Computed values

r2SCAN meta-GGA gives the GaO(001) surface (space group P41212) (terminated by Ga over O) a surface energy of 1.13 J m-2.